1. alpha-quartz SiO2(0001) slab (space group No. 152), 16.4 Å film: SCAN (remark: doubtful: it includes the strain energy of another functional's geometry) surface energy γ 2.60 J/m2; vs expt.: SiO2 (quartz, P3121): mean surface energy 0.78 J/m² (powder)